| formula | system | method | remark | result |
|---|---|---|---|---|
| amorphous Si$_2$N$_2$O surface (NH$_2$: 1.7 nm⁻², OH: 3.4 nm⁻², NH: 3.4 nm⁻²) with adsorbed HCOOH | not dissociated, surface concentration 0.85E14 cm-2 | r²SCAN+rVV10 | one small patch, and a learned potential made the glass; the surface is metastable, as it has a lower form | substrate deformation energy E$_{def}$,sub 0.16 eV; adsorbate deformation energy 0.19 eV; interaction energy (E$_{int}$) of the distorted fragments, adsorbate and surface -1.31 eV; non-local dispersion part of the adsorption energy -0.20 eV; zero-point energy change upon adsorption (ΔZPE) 0.02 eV; highest harmonic wavenumber of the adsorbate 3015 cm^-1 |
| GaMe3 adsorbed on bare cubic TaN(100), distorted | not dissociated, surface concentration 0.65E14 cm-2 | r²SCAN+rVV10 | the thin slab distorts; the surface is metastable, as it has a lower form | net atoms-in-molecules (Bader) charge on the adsorbate -0.08 e; ΔΦ -0.18 eV |
| wurtzite-structure AlN with 8.33% of its cation sites occupied by Cr | relaxed lattice parameters and positions (zero stress), one Al$_{44}$Cr$_4$N$_{48}$ SQS, no configurational averaging | r²SCAN+rVV10 | - | effective coordination number of Al 4.0; mean Al bond length 1.890 angstrom; effective coordination number of Cr 4.0; mean Cr bond length 1.967 angstrom; effective coordination number of N 4.0; mean N bond length 1.895 angstrom |
| CH$_3$N* → CH$_2$N* + H* on Co(0001) | - | rev-vdW-DF2 | not checked against measurements | reaction energy with each species adsorbed separately 0.08 eV |